Simulation summary

| formula | system | method | remark | result |
|---|---|---|---|---|
| elementary step SiHCl₃* + * → SiHCl₂* + Cl* on Mo(111) | - | harmonic transition-state theory on RPBE//rev-vdW-DF2 | it probably has a faster way to split; the saddle is mainly another motion than the bond's breaking | log10 of the reverse rate constant in s⁻¹ at 300 °C, per site at unit coverages -13.3; log10 of the reactive sticking coefficient at 300 °C -8.0 |
| the reaction BHOC(CF3)(CHC(CF3)(O))* → BOC(CF3)(CHC(CF3)(O))* + H* on Rh(111) | - | harmonic transition-state theory on rev-vdW-DF2 | this method missed its lab check on barriers | log10 of the reverse rate constant in s⁻¹ at 300 °C, per site at unit coverages 12.1 |
| SiHBr(ads) → SiBr(ads) + H(ads) on Si-terminated tetragonal MoSi₂(112) | - | harmonic transition-state theory on r2SCAN+rVV10//rev-vdW-DF2 | the same calculation in rev-vdW-DF2 missed its lab check on barriers; the surface itself rearranges; the barrier may be too low, as DFT didn't follow the whole path | log10 of the reverse rate constant in s⁻¹ at 300 °C, per site at unit coverages 5.4 |
| decomposition of adsorbed SiH₂CH₃ to adsorbed CH₃ and adsorbed SiH₂ on the Ru(0001) surface | - | harmonic transition-state theory on r2SCAN+rVV10//rev-vdW-DF2 | the same calculation in rev-vdW-DF2 missed its lab check on barriers; the barrier may be far too high, as the path may not begin at the reactant's lowest pose | log10 of the reverse rate constant in s⁻¹ at 300 °C, per site at unit coverages 6.1 |
| the reaction SiCl3OC(CH3)(CHC(CH3)(O))* → SiCl2OC(CH3)(CHC(CH3)(O))* + Cl* on Si-terminated CoSi2(111) | - | harmonic transition-state theory on r2SCAN+rVV10//rev-vdW-DF2 | the same calculation in rev-vdW-DF2 missed its lab check on barriers | log10 of the reverse rate constant in s⁻¹ at 300 °C, per site at unit coverages -6.6; log10 of the reactive sticking coefficient at 300 °C -3.7 |
| dissociation of Si₃H₈* into SiH₃SiH₂SiH₂* and H* on the Si-terminated C54 TiSi₂(111) surface precovered with 10.3 Cl atoms/nm² | in-plane cell area 1.36 nm² | harmonic transition-state theory on rev-vdW-DF2 | this method missed its lab check on clean surfaces' barriers; the surface itself rearranges; the layer rearranges into a lower form than its reference; an adsorbed state may be short-lived; the layer has a lower arrangement that the search missed; counts from the reactant's rearranged layer; the top may be too high, as its layer is in a higher form than the reactant's; may include a further rebuilding of the surface | log10 of the reverse rate constant in s⁻¹ at 300 °C, per site at unit coverages -0.7 |